First-principles data

[r²SCAN with HSE06 band edges] SiO₂ in I4̄2d, No. 122, N on the O site: E_ZPL (hole capture, initial charge -1) = 4.00 eV, E_rel (h⁺ capture at q = -1) = 1.29 eV, ⟨ħω⟩ (h⁺ capture, initial q = -1) = 102 meV, lower limit on the Huang–Rhys factor for hole capture by a center of charge -1 = 12.6, classical hole capture barrier (q = -1) = 1.43 eV, luminescence peak if a centre of charge -1 captures a hole radiatively = 2.71 eV
[r²SCAN with HSE06 band edges] CuSi2P3 in Cc, interstitial Cu, in the growth that favours it most: formation energy with the Fermi level at midgap = 1.46 eV
[DFT-r2SCAN] (111)-oriented L21 Cu₂MnIn surface, top layer a half-occupied layer of In, then Cu: half the trace of the surface stress tensor (tensile positive) = 2.4 N/m
[PBE0] A-La₂O₃, missing La atom paired with F on the O site (remark: F_O–v_La can rearrange into a lower defect): complex binding energy (> 0 is attractive) for F_{O} (q = +1) + v_{La} (q = -3) → (F_{O}–v_{La}) (q = -2) = 0.64 eV, complex binding energy (> 0 is attractive) for F_{O} (q = -1) + v_{La} (q = -3) → (F_{O}–v_{La}) (q = -4) = 0.20 eV